compound	case	theory	remark	result
Si-O bond breaking in SiH(CH₃)₂-OSiH₃ by acid hydrolysis with aqueous H₃O⁺, as a cluster model of a silylated oxide or low-k film	with 3 extra explicit water molecules and 1 M etchant, via an associative route	LC-ωPBE-D3(BJ)/SMD//B3LYP-D4	this method missed its lab check; the change with temperature is unreliable; probably too high, as the hydronium must stay beside the bond	lg(k/s⁻¹) per bond from Eyring theory at 80 °C and c(etchant) = 1 mol/L -1.6; lg(k/s⁻¹) per bond from Eyring theory at 160 °C and c(etchant) = 1 mol/L -0.6
aqueous cleavage of the Si-H bond of Si(OSiH3)(SiH3)2-H (a cluster model of silicon's native oxide) by F⁻ with NH4⁺	3 additional explicit water molecules, 1 M preassociated etchant, associative pathway	LC-ωPBE-D3(BJ)/SMD//B3LYP-D4	this method missed its lab check	free energy of the pre-reaction complex with respect to the isolated reactants at 25 °C 18.1 kJ/mol; G(adduct intermediate) − G(separated reactants) at 25 °C 32.2 kJ/mol; free energy of the second transition state (Si–H bond breaking and hydrogen transfer) with respect to the isolated reactants at 25 °C 79.5 kJ/mol; ΔG of the product complex vs. separated reactants (25 °C) -38.8 kJ/mol
ZnSe	Ptᵢ defect	r2SCAN with HSE06 band edges	a lower state may be missing	ZPL position for electron capture by a center of charge +1 1.80 eV; relaxation energy for electron capture in charge state +1 0.23 eV; avg. phonon energy (e⁻ capture at q = +1) 26 meV; lower-bound Huang-Rhys factor for capture of an electron by the defect with charge +1 9.0; classical barrier for nonradiative electron capture in the +1 charge state 2.68 eV; luminescence band width at 300 K for capture of an electron by the defect with charge +1 0.27 eV
tetragonal (P42/nmc) ZrO2 with Sc on 3.12% of the cation sites and H on 1.56% of the anion sites	stress-free, one quasi-random Zr31ScO63H cell	DFT (LDA)	not checked against measurements	short lattice constant of the pseudocubic cell 5.028 Å; intermediate edge length of the pseudocubic cell 5.028 Å; longest pseudocubic lattice parameter 5.103 Å